* amorphous SiO₂ film surface with an areal OH density of 4.1/nm², reaction O-H* + Ru(EtCp)2 → O-Ru(EtCp)* + EtCpH (Ru(EtCp)2 = bis(ethylcyclopentadienyl)ruthenium) at a full inhibitor layer of (3-aminopropyl)triethoxysilane (bound by APTES + H* → SiC7H18NO2* + C2H6O; 1.4 per nm²), less one molecule per cell,, 1.45 nm² cell, gas at 10 Pa: transition-state theory on optB88-vdW//r2SCAN+rVV10 (remark: not checked against measurements; one patch of a glass that a learned potential made; the slab has a lower form; with estimated vibrations) Arrhenius activation energy for reaction from the adsorbed state (250 °C) 2.30 eV, log10 of the forward rate constant from the adsorbed state (s⁻¹) at 250 °C -11.0, log10 k_r (reverse reaction, k_r in s⁻¹) at 250 °C 4.0, activation energy from the local Arrhenius slope for gaseous product desorption at 250 °C 1.52 eV, decadic logarithm of the rate constant for release of the gaseous product from the surface in s⁻¹ at 250 °C 3.1, log10 of the site-normalised forward rate (s⁻¹) at 250 °C, reverse step neglected -11.9
* amorphous Al2O3 with 7.2 OH per nm², reaction [C6H5N]H* + Mo(NtBu)2(NMe2)2 → [C6H5N]Mo(NtBu)2(NMe2)* + HNMe2 (Mo(NtBu)2(NMe2)2 = bis(tert-butylimido)bis(dimethylamido)molybdenum) at a full inhibitor layer of aniline (bound by aniline + OH* → C6H6N* + H2O; 4.5 per nm²), less one molecule per cell,, 1.11 nm² cell, gas at 10 Pa: transition-state theory on optB88-vdW//r2SCAN+rVV10 (remark: not checked against measurements; crowded by its periodic images; one patch of a glass that a learned potential made; the slab has a lower form; with estimated vibrations) Arrhenius activation energy for reaction from the adsorbed state (250 °C) 2.70 eV, log10 of the forward rate constant from the adsorbed state (s⁻¹) at 250 °C -15.9
* bare TiN(100), reaction Ru(EtCp)(dmpd) → C14H19Ru* + H* (by C-H scission, on the surface's metal atoms; Ru(EtCp)(dmpd) = (2,4-dimethylpentadienyl)(ethylcyclopentadienyl)ruthenium), 1.16 nm² cell, gas at 10 Pa: transition-state theory on rev-vdW-DF2//r2SCAN+rVV10 (remark: this method missed its lab check on sticking probabilities; its electronic state is in doubt) Arrhenius activation energy for reaction from the adsorbed state (250 °C) 1.55 eV, log10 of the forward rate constant from the adsorbed state (s⁻¹) at 250 °C -2.2, log10 k_r (reverse reaction, k_r in s⁻¹) at 250 °C 4.0, log10 of the reactive sticking probability at 250 °C -11.8
* amorphous Si3N4 with 4.3 NH2 and 4.3 NH per nm², reaction NH2* + HexSH → C6H13S* + NH3 (HexSH = hexanethiol), 1.16 nm² cell, gas at 10 Pa: transition-state theory on ωB97M-V//r2SCAN+rVV10 (remark: r2SCAN+rVV10 missed its lab check on sticking probabilities; a higher saddle may lie on the way; its edge-sharing tetrahedra may be unusually reactive; one patch of a glass that a learned potential made; the slab has a lower form) Arrhenius activation energy for reaction from the adsorbed state (250 °C) 1.07 eV, log10 of the forward rate constant from the adsorbed state (s⁻¹) at 250 °C 1.2, log10 k_r (reverse reaction, k_r in s⁻¹) at 250 °C 10.8, log10 of the reactive sticking probability at 250 °C -8.9
* bare ruthenium(0001), reaction Ru(tmm)(CO)3 → C7H5O3Ru* + H* (by C-H scission; Ru(tmm)(CO)3 = tricarbonyl(trimethylenemethane)ruthenium), 1.01 nm² cell, gas at 10 Pa: transition-state theory on rev-vdW-DF2//r2SCAN+rVV10 (remark: this method missed its lab check on sticking probabilities; the adsorbed molecule has a nearly broken bond; with estimated vibrations) Arrhenius activation energy for reaction from the adsorbed state (250 °C) 0.59 eV, log10 of the forward rate constant from the adsorbed state (s⁻¹) at 250 °C 8.1
* wz-CoO(0001) with 5.7 bridging OH nm⁻², as a model of the native oxide on cobalt, reaction Ru(dmbd)(CO)3 → Ru(dmbd)(CO)2* + CO (Ru(dmbd)(CO)3 = tricarbonyl(2,3-dimethylbutadiene)ruthenium), 1.40 nm² cell, gas at 10 Pa: transition-state theory on HSE06-D3(BJ)//r2SCAN+rVV10 (remark: r2SCAN+rVV10 missed its lab check on sticking probabilities; a lower path may exist) Arrhenius activation energy for reaction from the adsorbed state (250 °C) 1.67 eV, log10 of the forward rate constant from the adsorbed state (s⁻¹) at 250 °C -4.2, log10 k_r (reverse reaction, k_r in s⁻¹) at 250 °C 6.7, log10 of the reactive sticking probability at 250 °C -15.5
* bare W(110), reaction Ta(NMe2)5 → Ta(NMe2)4* + NMe2* (Ta(NMe2)5 = pentakis(dimethylamido)tantalum) at a full inhibitor layer of (dimethylamino)trimethylsilane (bound by SiMe3(NMe2) → SiC5H14N* + ½ H2; 2.0 per nm²), less one molecule per cell,, 1.48 nm² cell, gas at 10 Pa: transition-state theory on optB88-vdW//r2SCAN+rVV10 (remark: not checked against measurements; its electronic state is in doubt; the top may be a constrained point on the way into the layer; with estimated vibrations) Arrhenius activation energy for reaction from the adsorbed state (250 °C) 0.95 eV, log10 of the forward rate constant from the adsorbed state (s⁻¹) at 250 °C 0.5, log10 of the site-normalised forward rate (s⁻¹) at 250 °C, reverse step neglected -1.8